First-principles data

compound & symmetry & case & lab value & method & remark & net magnetic moment μ [Bohr magnetons per atom] \\
\hline
VNbO4 & I-4m2 & -0.5% biaxial strain in the (100) plane & - & DFT (PBEsol) & - & 0.3 \\
orthorhombic CrV9O15F5 & No. 38 & - & - & PBE+U & - & 0.5 \\
monoclinic InCrBr3 (indium chromium bromide) & No. 14 & (001)-plane biaxial strain: -1.5%, cell clamped out of plane & - & rev-vdW-DF2 & - & 0.8 \\
tetragonal MnSe (manganese selenide) & No. 119 & - & - & DFT (r2SCAN) & - & 0.0 \\
monoclinic Li3Co2VO6 (lithium cobalt vanadium oxide) & No. 12 & uniaxial strain ∥ [010]: -1% & - & DFT (PBEsol) & - & 0.2 \\
trigonal CoMnSeTe & No. 156 & - & - & DFT (PBEsol) & - & 0.8 \\
Ba3Mn2O8 & R-3m & +1% uniaxial strain along [0001] & - & DFT (PBEsol) & - & 0.3 \\
orthorhombic Mn-Co-Ni compound MnCoNi2 & No. 47 & uniaxial strain ∥ [001]: -4.5% & - & WC & - & 0.0 \\
orthorhombic Pt-Ni compound Pt5Ni3 & No. 35 & - & - & DFT-LDA & - & 0.4 \\
orthorhombic HFeO2 & No. 31 & - & - & DFT (PBEsol) & - & 0.2 \\
orthorhombic Mn3Co2Si3 (manganese cobalt silicide) & No. 63 & - & - & DFT (PBE) & - & 0.0 \\
monoclinic Cu4AlVO8 (copper aluminum vanadium oxide) & No. 10 & - & - & RPBE & - & 0.0 \\
DyPtBi & F-43m & - & - & DFT (PBE) & not the ground state & 1.6 \\
NiCo5Pd2 & P3m1 & +1.5% biaxial strain in the (0001) plane & - & DFT (PBE) & - & 1.2 \\
Ni & Fm-3m & - & saturation moment per atom = 0.6 μB (bulk) & DFT (PBE) & - & 0.7 \\
orthorhombic Fe3C (iron carbide) & No. 62 & (100) biaxial strain, ε = +1.5% & unstrained Fe3C (cementite, Pnma): saturation moment per atom = 1.2 μB (291 K, average per Fe atom at 18 C) & DFT-LDA & - & 1.4 \\
tetragonal Ba2La2MnO6 (barium lanthanum manganese oxide) & No. 139 & - & - & DFT (r2SCAN) & - & 0.4 \\
MnCl2 (manganese chloride) & - & atomically thin sheet, fixed MgCl2 cell & - & DFT (PBEsol) & - & 1.7 \\
Bi2RuFeO6 & R3 & -1% biaxial strain in the (0001) plane & - & DFT (PBE) & - & 0.4 \\
orthorhombic Ni-Pt-Pd compound Ni2PtPd & No. 47 & - & - & RPBE & - & 0.5 \\
cubic Co2RuSi (cobalt ruthenium silicide) & No. 225 & - & - & RPBE & - & 1.0 \\
rhombohedral Li5FeNi4O10 (lithium iron nickel oxide) & No. 166 & - & - & DFT (r2SCAN) & - & 0.5 \\
CrVO4-type VFeO4 & - & - & - & DFT (r2SCAN) & - & 0.0 \\
hexagonal Y-Mn-Sn compound YMn6Sn6 & No. 191 & - & - & DFT (PBE) & - & 1.0 \\